DFT results

Task: estimate the HSE06 result for the (Se<sub>As</sub>–H<sub>i</sub>) defect complex in ZB GaAs (charge +1, spin 1/2, about C3v symmetry, nucleus: As with 4 Ga at 2.44 to 2.45 Å, 8.56 Å from the atom with the most spin, mean of 3 alike) (remark: this charge is never the stable one; the isotropic part lacks core polarization; in a test radical the isotropic part was over 25% off the all-electron value).
Answer: A<sub>iso</sub>(⁷⁵As) 19.3 MHz and axial component T of the As-75 hyperfine tensor (A∥ = a<sub>iso</sub> + 2T) 3.93 MHz